Crystal  Space group  System  Theory  Remark  Result
Ru(0001) with adsorbed CH₃CO  -  -  rev-vdW-DF2  -  net adsorbate charge (Bader partitioning of the electron density) -0.36 e; adsorbate-induced work function change, one adsorbate per 1.02 nm² -0.42 eV; largest harmonic frequency of the adsorbed species 3055 cm⁻¹
aqueous cleavage of the Sn-O bond of Sn(CH3)(OH)2-OSn(OH)2CH3 (a cluster model of a tin-oxo resist) by HF2⁻  -  3 further explicit waters, etchant at 1 mol/L, a path on which the metal first binds the new group  r2SCAN-D4/SMD//B3LYP-D4  this method missed its lab check; includes the metal's uptake of water; the metal may hold too few waters; forms with a further bridge, which can be much lower, were left out  ΔG of the reactant complex vs. separated reactants (25 °C) -0.9 kJ/mol; free energy of intermediate 1 (bond not yet cleaved, new ligand other than water bound to the metal) at 25 °C with respect to the separated reactants -37.0 kJ/mol; Gibbs free energy change ΔG on going from the separated reactants to the second TS (Sn–F bond formation) at 25 °C -11.8 kJ/mol; ΔG of the second intermediate vs. separated reactants (bond intact, new ligand other than H2O on the metal, 25 °C) -60.5 kJ/mol; ΔG(TS3, 2 H transfers) vs. separated reactants at 25 °C -42.0 kJ/mol; Gibbs free energy at 25 °C of the 3rd intermediate (bond uncleaved, newly coordinated non-aqua ligand on the metal) minus that of the isolated reactants -60.0 kJ/mol
noncrystalline SiO₂ surface with 4.1 OH per 100 Å²  -  etch step (*O)3SiF + MeOH(g) → (*O)2SiF(OCH3) + *OH (MeOH breaking the Si-O back bond), at the Si that starts bonded to F at 1.58, O at 1.60, O at 1.61 and O at 1.63 Å, whose 1.63 Å bond breaks, 1.45 nm² cell  HSE06-D3(BJ)//r2SCAN+rVV10 with a ωB97M-V cluster correction  not checked against measurements; one patch of a glass that a learned potential made; one site of one small amorphous model; the reference surface relaxed to a lower form; the surface is metastable, as it has a lower form  reactant adsorption energy (negative if bound) -0.61 eV; energy of the product state with respect to the non-interacting reactants -1.13 eV
otherwise hydrogen-terminated Ge(110) surface  -  band of the rock of AsH2 bonded to Ge (mixed with the wag of AsH2 bonded to Ge; one mode per cell) at the reacting site after the step AsH3(g) → AsH2* + H* (at two bonded surface atoms (bare Ge and bare Ge)), 1.4 nm² cell  PBEsol  the product may have lower forms  band position (harmonic approximation) 581 cm⁻¹
MgCp2 adsorbed on bare MgO(100)  -  coverage 0.71 per nm², intact  r2SCAN+rVV10  -  Bader net charge on the adsorbed molecule or its fragments -0.03 e; vacuum level shift upon adsorption -0.20 eV
gaseous SOBr  -  name: bromooxosulfur  r2SCAN-D4//ωB97X-D3(BJ)  not checked against measurements  vertical ionization energy 9.51 eV; adiabatic ionization potential 9.43 eV; EA_v 1.40 eV
one NO molecule on free-standing monolayer h-BN with a six-atom hole (one ring) whose 6 rim atoms each carry one H  -  -  r2SCAN+rVV10  the molecule can also react with the sheet  zero-point energy shift of the penetration transition state relative to the free-gas limit 0.036 eV
TiAl  P4/mmm  free-standing 0.23 nm thick (111) film, indices of the four-atom cell, 1 atomic layer  RPBE on rescaled r2SCAN geometries  not checked against measurements  energy ΔE above the bulk crystalline phase (T = 0 K) 1.435 eV per atom; excess energy normalized by the nominal surface area at 0 K 1.62 J/m^2
C–Xe pair (neutral atoms, isolated)  -  lowest electronic state found, relative to the separate atoms  scalar-relativistic Hartree-Fock  not checked against measurements  interaction energy at a separation of 0.45 Å 952.0 eV; interaction energy at a separation of 0.5 Å 715.0 eV; interaction energy at a separation of 0.6 Å 417.2 eV; interaction energy at a separation of 0.7 Å 256.6 eV; interaction energy at a separation of 0.8 Å 167.0 eV; interaction energy at a separation of 0.9 Å 112.3 eV
the aqueous equilibrium [Ge(OH)4] + C3H4O4 ⇌ [Ge(C3H3O4)(OH)3] + H2O  -  ligand, in any protonation state: malonate  DLPNO-CCSD(T)/CBS//B3LYP-D4 plus ωB97M-V/SMD solvation with no outer waters  not checked against measurements, and ωB97M-V/SMD's mean absolute error on binding constants is 8.1 log units  logarithm of the equilibrium constant (log_10 K) at 25 °C -2.6
beta-Ga₂O₃  C2/m, No. 12  Ge_Ga-N_O pair, charge 0, on the Ga site with 4 O at 1.84 to 1.87 Å and the O site with 4 Ga at 1.87 to 2.07 Å  r2SCAN  -  mean Bader charge per atom for 3 O atoms lying 3.4 Å from the defect center -1.31 e
the gas-phase dissociative electron attachment e⁻ + SnI2 → SnI + I⁻  -  -  CCSD(T)//ωB97X-D3(BJ)  not checked against measurements  thermodynamic threshold energy at 0 K -0.38 eV
Si–Si bond rupture in aqueous medium with F⁻ as the etching species (silicon represented by the cluster Si(SiH₃)F₂–SiH₃)  -  3 further explicit waters, etchant at 1 mol/L, associative path  ωB97M-V/SMD//B3LYP-D4  this method missed its lab check  Eel(reactant complex) − Eel(separated reactants) -36.8 kJ/mol; electronic energy of adduct IM1 with respect to the separated reactants -80.2 kJ/mol; electronic energy ΔE of intermediate 2 (after bond scission, with a new group bound to the centre) referenced to the free reactants -20.9 kJ/mol; electronic energy of the third transition state relative to the separated reactants (Si-O forms and H transfer) -17.9 kJ/mol; E_elec(PC) rel. to isolated reactants -197.5 kJ/mol
non-crystalline HfO₂ with 6.7 surface OH groups per square nanometer  -  1,2-ethanedithiol adsorbed, 1.19 nm² cell  HSE06-D3(BJ)//r2SCAN+rVV10  not checked against measurements; one patch of a glass that a learned potential made  adsorption energy of the intact molecule, negative when bound -1.38 eV
midpoint configuration between AbC AcB and AbC BaC in antiparallel-stacked bilayer ZrSe₂  -  sites lettered from the bottom, anions in capitals  r2SCAN+rVV10  not checked against measurements  stacking energy with respect to AbC AcB 13.07 meV per unit cell; interlayer separation measured between the facing planes of atoms 3.248 Å
zircon-type HfSiO₄  -  F_O-Vac_O pair, charge -2, Cs symmetry, atom: the defect's F, with 2 Hf, 1 O and 1 Si as neighbours  r2SCAN  -  Einstein wavenumber ν̃_E in the stiffest direction with the remaining atoms held fixed 439 cm⁻¹; ν̃_E (intermediate-stiffness axis, all other atoms fixed) 346 cm⁻¹; Einstein-oscillator wavenumber ν̃_E for one atom vibrating along its axis of smallest force constant in an otherwise rigid lattice 186 cm⁻¹